formula  space group  system  theory  remark  result
rhombohedral lithium niobate  R3c  Hf substitutional on Nb (Hf_Nb)  hybrid DFT (HSE06)  -  minimum Hf–O interatomic distance in charge state +3 1.93 Å; displacement of Hf from the lattice site in charge state +3 0.36 Å; minimum Hf–O interatomic distance in charge state -1 2.00 Å; displacement of Hf from the lattice site in charge state -1 0.05 Å
rhombohedral ZnInGaO₄ (indium gallium zinc oxide)  R3m  Co substitutional on Ga (Co_Ga), ordered model, q = 0, 2 unpaired e⁻, defect density 1e20 cm⁻³, orientational average  PBEsol (partly with r2SCAN force constants) + T-matrix and Boltzmann transport  the same calculation in r2SCAN missed its lab check; leaves out scattering by the defect's spin or reorientation; the real, disordered material conducts heat much less well  lattice thermal conductivity at 300 K with a boundary scattering length of 20 nm 5.34 W m⁻¹ K⁻¹; lattice thermal conductivity at 300 K with a boundary scattering length of 100 nm 9.57 W m⁻¹ K⁻¹; lattice thermal conductivity at 300 K with a boundary scattering length of 1000 nm 16.3 W m⁻¹ K⁻¹
adlayer of Me-amd on Al/Co-terminated CoAl(110)  -  1.6 nm² cell, Me-amd: N,N'-dimethylacetamidinate  RPBE//rev-vdW-DF2  not checked against measurements  mean energy of formation per adspecies at a surface density of 0.6 nm⁻², relative to CH₄(g), NH₃(g) and H₂(g) 4.87 eV; mean energy of formation per adspecies at a surface density of 1.9 nm⁻², relative to CH₄(g), NH₃(g) and H₂(g) 5.01 eV; mean energy of formation per adspecies at a surface density of 2.5 nm⁻², relative to CH₄(g), NH₃(g) and H₂(g) 5.11 eV; mean energy of formation per adspecies at a surface density of 3.1 nm⁻², relative to CH₄(g), NH₃(g) and H₂(g) 5.46 eV; mean energy of formation per adspecies at a surface density of 3.8 nm⁻², relative to CH₄(g), NH₃(g) and H₂(g) 5.93 eV
bare W(110)  -  C atom (in C2H5Zn; bonded to 2 H, C and Zn) of reacted ZnEt2 (split into C2H5Zn (on W) and C2H5 (on W)), coverage 0.88 per nm²  RPBE ΔSCF on r2SCAN+rVV10 geometries  not checked against measurements; other products may be lower  core-level C 1s binding-energy shift (relative to C bonded to 2 H, C and Zn in gaseous ZnEt2, after adding the adsorbate-free surface's work function) -1.51 eV
product complex of the gas-phase abstraction Rh(acac)(cod) + OH → Rh(cyclo[CH2CH2CHCHCH2CHCHCH])(acac) + H2O  -  doublet; acac: acetylacetonate, cod: 1,5-cyclooctadiene  ωB97X-D3(BJ)  -  ΔS(298 K, 1 bar) relative to separated reactants -102.5 J/(mol K); total Hirshfeld charge of the reactant 1 fragment 0.18 e; sum of atomic spin populations over the first reactant 1.00
the gas-phase dissociation SeO2F2⁺ → SeOF2⁺ + O  -  -  ωB97M-V//ωB97X-D3(BJ)  not checked against measurements; unsure, as CCSD(T) disagrees  E_diss at 0 K 1.19 eV
m-ZrO₂(1̄11) hydroxylated with 4.5 bridging OH nm⁻²  -  reaction O-H* + MoO2Cl2 → O-MoO2Cl* + HCl at a full inhibitor layer of butylphosphonic acid (bound by BuPO3H2 + OH* → PC4H10O3* + H2O; 4.5 per nm²), in-plane cell area 1.33 nm², pressure of the gas 10 Pa  transition-state theory on optB88-vdW//r2SCAN+rVV10  not checked against measurements; from a constrained structure, not a true saddle; the reference layer relaxed to a lower form; with estimated vibrations  log10 of the forward rate constant from the adsorbed state (s⁻¹) at 400 °C -15.8
Mo-on-Mo(110) thermal ALD (MoH(C5H5)(CO)3 → O₃ → H₂)  -  doses: 10 Pa for 2 s then 100 Pa for 10 s then 100 Pa for 10 s, with 5 s purges  a mean-field microkinetic model on rev-vdW-DF2 (worse than guessing on published processes)  this model missed its lab check; the model has no sink for the precursor's carbon, so any that stays limits growth; saturation is unsure, as dense layers rebuild the surface; rests on which adsorbates are assumed to crowd each other; the precursor may go on decomposing, so the real window may end far lower; the film may be impure  T_min of the ALD window (scan range 50–400 °C) 350 °C
gaseous BH2(NHMe)  -  name: (methylamino)borane  CCSD(T)//ωB97X-D3(BJ)  not checked against measurements  AIE 9.84 eV
monoclinic ordered Hf₀.₅Zr₀.₅O₂  P2₁  Zn interstitial (Znᵢ), ordered alloy, elemental reference states for all atomic chemical potentials  rev-vdW-DF2 with HSE06 band edges  a lower state may be missing; not checked against measurements  defect formation energy E^f for a mid-gap Fermi level 3.15 eV; most stable charge state with the Fermi level at midgap 2 e
alpha-quartz silica  -  Ir interstitial (Irᵢ), energetically preferred configuration in each charge state  DFT (r2SCAN)  the supercell may bias an open shell's anisotropy; not checked against measurements  minimum eigenvalue of the elastic dipole tensor P(q = +2), electron chemical potential at the VBM (positive for a defect that expands the host) -2.9 eV; elastic dipole P_mid (intermediate eigenvalue, positive for outward expansion of the crystal), charge +2, EF = VBM 4.1 eV; most positive principal value of the elastic dipole tensor for charge state +2, Fermi level pinned at the VBM (positive for an expansive defect) 6.6 eV
monoclinic (P21/c) ZrO2 with Pr on 6.25% of the cation sites and compensating vacancies on 1.56% of the O sites  -  stress-free, one quasi-random Zr30Pr2O63 cell  DFT-PBEsol  not checked against measurements  short lattice constant of the pseudocubic cell 5.152 Å; intermediate edge length of the pseudocubic cell 5.246 Å; pseudocubic long-axis length 5.310 Å
polar orthorhombic (Pca21) HfO2 with Ba on 3.12% of the cation sites and compensating vacancies on 1.56% of the O sites  -  (001) film at -2% biaxial strain, one quasi-random Hf31BaO63 cell, single domain, axis 1 the long one and 3 along the polarization as counted from fluorite  DFT-PBEsol  not checked against measurements  d33,eff of a clamped film along the film normal -2.14 pm/V
monoclinic gallium oxide  -  C substitutional on O (C_O), at the O site with 3 Ga neighbors (average distance 1.87 Å), spin moment 1 μB in the +5 charge state and 0 μB in the +4 charge state  DD-r2SCAN  it has rearranged away from the named sites; the same atoms are lower as another defect; an unsure charge correction; one vibration describes it poorly; such barriers missed their lab check, and real ones can be far lower  classical barrier for electron capture at charge state +5 (configuration-coordinate diagram) 2.25 eV; Marcus barrier height for electron trapping at the defect with charge +5 0.64 eV
GaN(0001), with OH on three in four of the top Ga atoms and H2O on the rest  -  reaction O-H* + HfCl4 → O-HfCl3* + HCl (first ligand exchange), 1.05 nm² cell  RPBE//r2SCAN+rVV10  not checked against measurements; other bonds change too; the polar slab has an unscreened field  pre-reaction adsorption energy, negative when bound -0.14 eV; net reaction energy including product desorption, from separated reactants to separated products -0.17 eV; reaction energy from separated reactants to adsorbed products, before desorption -0.16 eV; E_des of the gaseous product -0.01 eV
bare Ru(0001)  -  reaction [C11H19O2]* + Ru(tmm)(CO)3 → [C11H19O2]Ru(tmm)(CO)2* + CO (Ru(tmm)(CO)3 = tricarbonyl(trimethylenemethane)ruthenium) at a full inhibitor layer of 2,2,6,6-tetramethyl-3,5-heptanedione (enol) (bound by Hthd → C11H19O2* + ½ H2; 1.9 per nm²), 1.57 nm² cell  r2SCAN+rVV10  not checked against measurements  final-state energy with products adsorbed, relative to reactants at infinite separation 1.56 eV; net reaction energy with reactants and products at infinite separation 1.79 eV